Crystal  Space group  Case  Theory  Energy relative to the unstrained cell [meV/atom]  Mean in-plane stress, positive in tension [GPa]
14H-SiC  P3m1  +3% biaxial strain in the (0001) plane  Tersoff (force field)  32.16  16.07
rocksalt LaAs  Fm-3m, No. 225  ε_biax = -3% in the (001) plane, all other strains zero  r2SCAN  34.47  -6.686